r2SCAN+rVV10 gives the band of the symmetric C-H stretch of CH3 bonded to C (3 modes per cell) at the reacting site after the step O-H* + Si(OEt)4 → O-Si(OEt)3* + EtOH on a-InGaZnO4 terminated by OH at an areal density of 6.9 nm⁻² (1.2 nm² supercell) (remark: not checked against measurements; one small patch, and a learned potential made the glass; the product may have lower forms) an IR band intensity per simulation cell (electric field along the surface normal) of 3.1 km/mol.

rev-vdW-DF2 predicts that the band of the O-H stretch of weakly hydrogen-bonded OH bonded to Si (the highest in wavenumber of 3 such; one mode per cell) at the reacting site after the step O-H* + HfCp2Cl2 → O-Hf(C5H5)2Cl* + HCl on α-cristobalite SiO2(101) with a single-silanol density of 4.9 nm⁻² (1.6 nm² supercell) (remark: not checked against measurements; the product may have lower forms) has an IR band intensity per simulation cell (electric field along the surface normal) of 65 km/mol.

r2SCAN+rVV10 gives the band of the twist of NH2 bonded to two Si (one mode per cell) at the reacting site after the step N-MoCl4* + NH3 → N-MoCl3(NH2)* + HCl (earlier: MoCl5 binds at N-H and loses Cl as HCl; one surface proton had also moved) on β-Si3N4(0001) with surface densities of 6.0 nm⁻² for NH2 and 6.0 nm⁻² for NH (1.5 nm² supercell) (remark: not checked against measurements; the product may have lower forms) an IR band intensity per simulation cell (electric field along the surface normal) of 5.8 km/mol.

r2SCAN+rVV10 gives the band of the rock of CH3 bonded to Si (the highest in wavenumber of 3 such; 3 modes per cell) at the reacting site after the step O-H* + SiMe3(NMe2) → O-SiMe3* + HNMe2 on hydroxylated cubic bixbyite Y2O3(111) at a bridging OH coverage of 3.1 per nm² (1.9 nm² supercell) (remark: not checked against measurements; the product may have lower forms) an IR band intensity per simulation cell (electric field along the surface normal) of 13 km/mol.